compound, theory, remark, result
interstitial O₂ molecule in 5:1:3 amorphous In-Ga-Zn oxide (ratio In:Ga:Zn), HSE, "a learned potential made the glass; not checked against measurements, and a related check on crystals missed", SD of ε(0/-1) over sites next to voids 0.33 eV; SD of ε(-1/-2) over sites next to voids 0.30 eV
interstitial O₂ molecule in 3:2:1 amorphous In-Ga-Zn oxide (ratio In:Ga:Zn), HISS, "a learned potential made the glass; not checked against measurements, and a related check on crystals missed", SD of ε(0/-2) over sites next to voids 0.31 eV; SD of ε(0/-1) over sites next to voids 0.46 eV; SD of ε(-1/-2) over sites next to voids 0.28 eV
interstitial O₂ molecule in 3:1:2 amorphous In-Ga-Zn oxide (ratio In:Ga:Zn), DD-PBE0, "a learned potential made the glass; not checked against measurements, and a related check on crystals missed", SD of ε(0/-2) over sites next to voids 0.36 eV; SD of ε(0/-1) over sites next to voids 0.52 eV; SD of ε(-1/-2) over sites next to voids 0.39 eV
O₂ as a molecular interstitial in an amorphous oxide with cation composition In:Ga = 1:1, r²SCAN, "a learned potential made the glass; not checked against measurements, and a related check on crystals missed", SD of ε(0/-2) over sites next to voids 0.22 eV; SD of ε(0/-1) over sites next to voids 0.24 eV; SD of ε(-1/-2) over sites next to voids 0.36 eV